Within DFT-HSE06, interstitial nitrogen near the interface between amorphous Al2O3 and the underlying amorphous InGa3Zn2O8 (0.7 Å into the amorphous InGa3Zn2O8 from interface 2, bonded to 1 In + 2 O at charge +3, bonded to 1 Ga + 1 O + 2 Zn at charge -1) (remark: one site in one model; the glass itself may hold the carrier; includes a wider rearrangement of the stack; this method missed its lab check; includes rebonding) is found to have a vertical CTL (+1 → +2) referenced to the VBM of a-InGa3Zn2O8 of 0.38 eV, an E(q = +2, geometry of q = +1) − E(q = +2, relaxed geometry) of 1.83 eV and a ΔQ = (Σ mi ΔR_i²)^½ between charge states +2 and +1 of 6.1 amu^½ Å.